Calculated properties

Formula & System & Functional & Remark & Infrared band strength per cell for out-of-plane polarisation [km/mol] \\
\hline
α-cristobalite SiO2(101) with 2.4 OSiMe3 and 2.4 OH per nm² & band of the symmetric C-H stretch of CH3 bonded to Si (3 modes per cell) at the reacting site before the step O-H* + HfCl4 → O-HfCl3* + HCl, 1.6 nm² cell & rev-vdW-DF2 & not checked against measurements; one of several forms of this termination & 4.8 \\